Sr₂ZrTiO₆ (space group Fm3̄m, no. 225) was studied in DFT-HSE06, where its calculated bandgap energy equals 3.87 eV. Rh₂CoNi₂Al₅ (space group C2/m, no. 12) was studied in PW91, where its calculated bandgap energy equals 0.00 eV. A sheet of CdPTe3 (space group R-3) (2 layers) was studied in rev-vdW-DF2, where its calculated bandgap energy equals 0.56 eV. Within revPBE+D3(BJ), La₂GaAlO₆ (100) (space group I4/m, no. 87) (5.4 Å film) is found to have a calculated bandgap energy of 3.45 eV.